First-principles data

PET-OMAD-S (machine-learned potential) predicts that TaWAl6 (Cmmm) has a ΔH_mix relative to TaAl3 (I4/mmm) and WAl3 (I4/mmm) of -4.516 meV per atom.
vdW-DF3-opt1 predicts that Ta3WAl12 (Immm, orthorhombic) (remark: doubtful: it includes the strain energy of another functional's geometry) has a ΔH_mix relative to TaAl3 (I4/mmm) and WAl3 (I4/mmm) of -3.504 meV per atom.